NaLu$_2$RuO$_6$ (#14) by r2SCAN => theoretical energy gap 1.4 eV
MnCl2F (C2/c) by r2SCAN+U+rVV10 => theoretical energy gap 0.3 eV
SrAlSiN$_3$ (#4) by HSE06 => theoretical energy gap 4.6 eV
Ho$_5$O$_5$Br$_3$Cl$_2$ (#166) by HSE06 (remark: 4f levels left out) => theoretical energy gap 4.9 eV
Ca2VO3I (P21/m) by r2SCAN => theoretical energy gap 0.0 eV
chalcopyrite CGSe by r2SCANh => theoretical energy gap 1.3 eV [observed: band gap 1.7 eV (chalcopyrite)]
Li2MgSi (P-43m) by HSE06 => theoretical energy gap 0.5 eV
Tl4BaSBr4 (I4/m) by DD-r2SCANH with spin-orbit coupling => theoretical energy gap 3.5 eV
calcium indium sulfide (#166) by DD-r2SCANH with spin-orbit coupling => theoretical energy gap 2.1 eV [observed: CaIn2S4 (Fd-3m): optical gap 2.03 eV (powder, direct, hydrothermal microspheres, UV-Vis DRS Tauc plot)]
La2GeI2 (R-3m) by GW (G₀W₀@r2SCAN) => theoretical energy gap 0.8 eV
thallium mononitrate (#144) by HSE06 => theoretical energy gap 4.5 eV
Y$_2$Pd$_2$In (#127) by r2SCAN => theoretical energy gap 0.0 eV